DFT results

crystal  symmetry  functional  result
orthorhombic ScNiCu  Cmcm, #63  r2SCAN meta-GGA  Fermi-level DOS projected onto Sc 3d orbitals (per eV per Sc atom) 0.82; Fermi-level DOS projected onto Ni 3d orbitals (per eV per Ni atom) 0.34; Fermi-level DOS projected onto Cu 3d orbitals (per eV per Cu atom) 0.20
Y6Ir2Sn  Immm  r2SCAN meta-GGA  Fermi-level DOS projected onto Y 4d orbitals (per eV per Y atom) 0.61; Fermi-level DOS projected onto Ir 5d orbitals (per eV per Ir atom) 0.16; Fermi-level DOS projected onto Sn 5s orbitals (per eV per Sn atom) 0.017; Fermi-level DOS projected onto Sn 5p orbitals (per eV per Sn atom) 0.10
monoclinic Sc3PtGe3  C2/m, #12  r2SCAN meta-GGA  Fermi-level DOS projected onto Sc 3d orbitals (per eV per Sc atom) 0.62; Fermi-level DOS projected onto Pt 5d orbitals (per eV per Pt atom) 0.20; Fermi-level DOS projected onto Ge 4s orbitals (per eV per Ge atom) 0.010; Fermi-level DOS projected onto Ge 4p orbitals (per eV per Ge atom) 0.22
monoclinic ZnMn10N8  C2/m, #12  r2SCAN meta-GGA  Fermi-level DOS projected onto Zn 3d orbitals (per eV per Zn atom) 0.014; Fermi-level DOS projected onto Mn 3d orbitals (per eV per Mn atom) 0.45; Fermi-level DOS projected onto N 2p orbitals (per eV per N atom) 0.15
cubic Ca12Ag6Sn  Im-3, #204  r2SCAN meta-GGA  Fermi-level DOS projected onto Ca 3d orbitals (per eV per Ca atom) 0.62; Fermi-level DOS projected onto Ag 4d orbitals (per eV per Ag atom) 0.023; Fermi-level DOS projected onto Sn 5s orbitals (per eV per Sn atom) 0.006; Fermi-level DOS projected onto Sn 5p orbitals (per eV per Sn atom) 0.34
tetragonal TiMn2Rh3  P4/mmm, #123  r2SCAN meta-GGA  Fermi-level DOS projected onto Ti 3d orbitals (per eV per Ti atom) 0.36; Fermi-level DOS projected onto Mn 3d orbitals (per eV per Mn atom) 0.21; Fermi-level DOS projected onto Rh 4d orbitals (per eV per Rh atom) 0.31
cubic TaV2Ru  F-43m, #216  r2SCAN meta-GGA  Fermi-level DOS projected onto Ta 5d orbitals (per eV per Ta atom) 0.34; Fermi-level DOS projected onto V 3d orbitals (per eV per V atom) 0.64; Fermi-level DOS projected onto Ru 4d orbitals (per eV per Ru atom) 0.23
hexagonal HfTa2AlC2  P63/mmc, #194  r2SCAN meta-GGA  Fermi-level DOS projected onto Hf 5d orbitals (per eV per Hf atom) 0.15; Fermi-level DOS projected onto Ta 5d orbitals (per eV per Ta atom) 0.48; Fermi-level DOS projected onto Al 3p orbitals (per eV per Al atom) 0.068; Fermi-level DOS projected onto C 2p orbitals (per eV per C atom) 0.12
cubic Ca4IrGa12  Im-3m, #229  r2SCAN meta-GGA  Fermi-level DOS projected onto Ca 3d orbitals (per eV per Ca atom) 0.45; Fermi-level DOS projected onto Ir 5d orbitals (per eV per Ir atom) 0.75; Fermi-level DOS projected onto Ga 4s orbitals (per eV per Ga atom) 0.058; Fermi-level DOS projected onto Ga 4p orbitals (per eV per Ga atom) 0.41
orthorhombic MnGaB  Cmmm, #65  r2SCAN meta-GGA  Fermi-level DOS projected onto Mn 3d orbitals (per eV per Mn atom) 0.49; Fermi-level DOS projected onto Ga 4s orbitals (per eV per Ga atom) 0.016; Fermi-level DOS projected onto Ga 4p orbitals (per eV per Ga atom) 0.15; Fermi-level DOS projected onto B 2p orbitals (per eV per B atom) 0.11
tetragonal BaCu2Ga2  I4/mmm, #139  r2SCAN meta-GGA  Fermi-level DOS projected onto Ba 5d orbitals (per eV per Ba atom) 0.47; Fermi-level DOS projected onto Cu 3d orbitals (per eV per Cu atom) 0.10; Fermi-level DOS projected onto Ga 4s orbitals (per eV per Ga atom) 0.053; Fermi-level DOS projected onto Ga 4p orbitals (per eV per Ga atom) 0.56
monoclinic CaGa4  C2/m, #12  r2SCAN meta-GGA  Fermi-level DOS projected onto Ca 3d orbitals (per eV per Ca atom) 0.12; Fermi-level DOS projected onto Ga 4s orbitals (per eV per Ga atom) 0.035; Fermi-level DOS projected onto Ga 4p orbitals (per eV per Ga atom) 0.12
monoclinic Sc4Hf3Zr  C2/m, #12  r2SCAN meta-GGA  Fermi-level DOS projected onto Sc 3d orbitals (per eV per Sc atom) 0.98; Fermi-level DOS projected onto Hf 5d orbitals (per eV per Hf atom) 1.16; Fermi-level DOS projected onto Zr 4d orbitals (per eV per Zr atom) 1.35
orthorhombic TiTaSi  Fddd, #70  r2SCAN meta-GGA  Fermi-level DOS projected onto Ti 3d orbitals (per eV per Ti atom) 1.12; Fermi-level DOS projected onto Ta 5d orbitals (per eV per Ta atom) 0.65; Fermi-level DOS projected onto Si 3p orbitals (per eV per Si atom) 0.058
Rb2Np2PuSe6  C2/m  r2SCAN+rVV10  Fermi-level DOS projected onto Np 6d orbitals (per eV per Np atom) 0.054; Fermi-level DOS projected onto Np 5f orbitals (per eV per Np atom) 0.51; Fermi-level DOS projected onto Pu 6d orbitals (per eV per Pu atom) 0.039; Fermi-level DOS projected onto Pu 5f orbitals (per eV per Pu atom) 1.08; Fermi-level DOS projected onto Se 4p orbitals (per eV per Se atom) 0.081
cubic ThBe13  Fm-3c, #226  r2SCAN meta-GGA  Fermi-level DOS projected onto Th 6d orbitals (per eV per Th atom) 0.51; Fermi-level DOS projected onto Th 5f orbitals (per eV per Th atom) 0.14
PdSnSe  Pca21  r2SCAN meta-GGA  Fermi-level DOS projected onto Pd 4d orbitals (per eV per Pd atom) 0.030; Fermi-level DOS projected onto Sn 5s orbitals (per eV per Sn atom) 0.009; Fermi-level DOS projected onto Sn 5p orbitals (per eV per Sn atom) 0.035; Fermi-level DOS projected onto Se 4p orbitals (per eV per Se atom) 0.063
Bi2SbSe3  P-3m1  r2SCAN+rVV10  Fermi-level DOS projected onto Bi 6s orbitals (per eV per Bi atom) 0.001; Fermi-level DOS projected onto Bi 6p orbitals (per eV per Bi atom) 0.053; Fermi-level DOS projected onto Sb 5s orbitals (per eV per Sb atom) 0.010; Fermi-level DOS projected onto Sb 5p orbitals (per eV per Sb atom) 0.071; Fermi-level DOS projected onto Se 4p orbitals (per eV per Se atom) 0.010
monoclinic BaGaAl  Cm, #8  r2SCAN meta-GGA  Fermi-level DOS projected onto Ba 5d orbitals (per eV per Ba atom) 0.54; Fermi-level DOS projected onto Ga 4s orbitals (per eV per Ga atom) 0.023; Fermi-level DOS projected onto Ga 4p orbitals (per eV per Ga atom) 0.37; Fermi-level DOS projected onto Al 3p orbitals (per eV per Al atom) 0.38
monoclinic Y2Fe2Ga2C  C2/m, #12  r2SCAN meta-GGA  Fermi-level DOS projected onto Y 4d orbitals (per eV per Y atom) 0.59; Fermi-level DOS projected onto Fe 3d orbitals (per eV per Fe atom) 0.75; Fermi-level DOS projected onto Ga 4s orbitals (per eV per Ga atom) 0.026; Fermi-level DOS projected onto Ga 4p orbitals (per eV per Ga atom) 0.41; Fermi-level DOS projected onto C 2p orbitals (per eV per C atom) 0.18
orthorhombic La3Ir2Si3  Cmcm, #63  r2SCAN meta-GGA  Fermi-level DOS projected onto La 5d orbitals (per eV per La atom) 0.64; Fermi-level DOS projected onto La 4f orbitals (per eV per La atom) 0.090; Fermi-level DOS projected onto Ir 5d orbitals (per eV per Ir atom) 0.50; Fermi-level DOS projected onto Si 3p orbitals (per eV per Si atom) 0.48
La5Ni2Sn  I4/mcm  r2SCAN meta-GGA  Fermi-level DOS projected onto La 5d orbitals (per eV per La atom) 0.91; Fermi-level DOS projected onto La 4f orbitals (per eV per La atom) 0.092; Fermi-level DOS projected onto Ni 3d orbitals (per eV per Ni atom) 0.34; Fermi-level DOS projected onto Sn 5s orbitals (per eV per Sn atom) 0.030; Fermi-level DOS projected onto Sn 5p orbitals (per eV per Sn atom) 0.29
tetragonal ScPdCuAu  I-4m2, #119  r2SCAN meta-GGA  Fermi-level DOS projected onto Sc 3d orbitals (per eV per Sc atom) 0.69; Fermi-level DOS projected onto Pd 4d orbitals (per eV per Pd atom) 0.10; Fermi-level DOS projected onto Cu 3d orbitals (per eV per Cu atom) 0.068; Fermi-level DOS projected onto Au 5d orbitals (per eV per Au atom) 0.041
cubic YAu4Sb  F-43m, #216  r2SCAN meta-GGA  Fermi-level DOS projected onto Y 4d orbitals (per eV per Y atom) 0.24; Fermi-level DOS projected onto Au 5d orbitals (per eV per Au atom) 0.022; Fermi-level DOS projected onto Sb 5s orbitals (per eV per Sb atom) 0.014; Fermi-level DOS projected onto Sb 5p orbitals (per eV per Sb atom) 0.20